Calculated properties

rhombohedral Bi3 Sn5 in R3m was studied in PW91, where its DOS near E_F (about ±0.2 eV) equals 0.503 states/eV per atom. cubic Ti1 Zr1 in Pm-3m was studied in DFT (PBEsol), where its DOS near E_F (about ±0.2 eV) equals 2.188 states/eV per atom and its Fermi-surface average of v_F equals 3.044 10⁵ m/s. MgCePd in P-62m was studied in DFT (PBEsol), where its DOS near E_F (about ±0.2 eV) equals 2.736 states/eV per atom, its degree of spin polarisation around E_F equals 57.89 % and its maximum site-projected spin moment equals 0.621 μB. CrP in P63/mmc was studied in DFT (PBE), where its DOS near E_F (about ±0.2 eV) equals 0.635 states/eV per atom and its Fermi-surface average of v_F equals 3.398 10⁵ m/s. Ta2VRu3Si3 in Amm2 (on the lattice of Zr2VRu3Si3) was studied in optB88-vdW, where its DOS near E_F (about ±0.2 eV) equals 0.882 states/eV per atom, its degree of spin polarisation around E_F equals 11.60 % and its maximum site-projected spin moment equals 0.916 μB. Within DFT (PBE), hexagonal Cu3 La1 Pt2 in P6/mmm (+1.6% uniaxial deformation along [1-100]) is found to have a DOS near E_F (about ±0.2 eV) of 0.289 states/eV per atom. hexagonal N1 Zr1 in P63/mmc was studied in LDA (VWN), where its DOS near E_F (about ±0.2 eV) equals 0.276 states/eV per atom. Hf3ZrN4 in C2/m (-1.5% uniaxial strain along [010]) was studied in DFT (PBEsol), where its DOS near E_F (about ±0.2 eV) equals 0.297 states/eV per atom, its energy relative to the unstrained structure equals 3.151 meV per atom and its σ (uniaxial, tension positive) equals -5.665 GPa.